First-principles data

- WSe2, selenium recoil atom, 2H, bonded to 3 W, 150-atom periodic cell, 0 K, lattice optimised with r2SCAN+rVV10, four-index PKA direction [-1 0.04 0.96 0.42], 4° from the closest bond, path 0.2 Å from the W atom lying 2.5 Å ahead, ER = 35.7 eV (single run): r²SCAN molecular dynamics residual Se vacancy count 0.00, residual W vacancy count 1, final N_int + N_off-site + N_antisite 2, number of replacement atoms (excluding antisites) 0.00, distance between the initial and final positions of the primary knock-on atom (PKA) 0.1 Å